DFT results

Crystal; System; Method; Remark; Shift on doping of the fourth-lowest level into which the conduction band edge splits (majority spin) [eV]; Spectral weight of the fourth-lowest level into which the conduction band edge splits (majority spin) [%]
2H-MoS2:Br (P63/mmc, [Br] = 7.7×10²⁰ cm⁻³, 2.08% of S sites); bulk vdW solid, neutral dopant array, undoped-host lattice parameters from r2SCAN+rVV10, site point group 3m, SOC off; r²SCAN on r²SCAN+rVV10 geometries; "not checked against measurements; another form is close in energy, and other methods may prefer it; its carriers are neither clearly free nor bound"; 0.011; 20